formula & space group & functional & net magnetic moment μ [μB/atom] \\
\hline
rhombohedral GeMnTe$_3$ & R$\bar{3}$ & DFT-r2SCAN & 0.8 \\
hexagonal Ga$_3$NiO$_3$ & P6$_3$/m & DFT-r2SCAN & 0.0 \\